Calculated properties

Q: What does r2SCAN meta-GGA give for Hf-site Au (Au_Hf) in HfZrO₄ (space group Pc) (+1 charge state, polar o-phase, Hf and Zr ordered on alternate (001) planes) (remark: such values missed their lab check, which had only other elements)?
A: The Zr 3d initial-state CLS (binding-energy scale, perfect-crystal reference) of one atom at a distance of 3.2 Å from the defect centre is 0.26 eV, the Zr 3d initial-state CLS (binding-energy scale, perfect-crystal reference) of one atom at a distance of 3.4 Å from the defect centre is 0.17 eV, the Zr 3d initial-state CLS (binding-energy scale, perfect-crystal reference) of one atom at a distance of 3.5 Å from the defect centre is 0.19 eV, the Hf 4f initial-state CLS (binding-energy scale, perfect-crystal reference) of one atom at a distance of 3.5 Å from the defect centre is 0.22 eV, the Hf 4f initial-state CLS (binding-energy scale, perfect-crystal reference) of one atom at a distance of 3.6 Å from the defect centre is 0.17 eV and the Zr 3d initial-state CLS (binding-energy scale, perfect-crystal reference) of one atom at a distance of 3.7 Å from the defect centre is 0.16 eV.

Q: What does r2SCAN meta-GGA give for a vacancy of Zr in monoclinic ZrO2 (space group P21/c) (charge -4) (remark: such values missed their lab check, which had only other elements)?
A: The Zr 3d initial-state CLS (binding-energy scale, perfect-crystal reference) of one atom at a distance of 3.2 Å from the defect centre is -1.02 eV, the initial-state Zr 3d ΔBE referenced to the defect-free host (1 atom, distance to defect center 3.3 Å, algebraic minimum over 2 nonequivalent sites at that distance) is -0.89 eV, the Zr 3d BE(defective) − BE(pristine), initial state only, single atom, higher-valued of 2 kinds of site at 3.3 Å from the defect centre is -0.77 eV, the initial-state Zr 3d ΔBE referenced to the defect-free host (1 atom, distance to defect center 3.4 Å, algebraic minimum over 2 nonequivalent sites at that distance) is -0.95 eV, the mean Zr 3d BE shift vs. defect-free bulk in the initial-state approximation (2 atoms 3.4 Å from the defect centre, higher-valued of 2 groups at this distance) is -0.76 eV and the Zr 3d initial-state CLS (binding-energy scale, perfect-crystal reference) of one atom at a distance of 3.5 Å from the defect centre is -0.77 eV.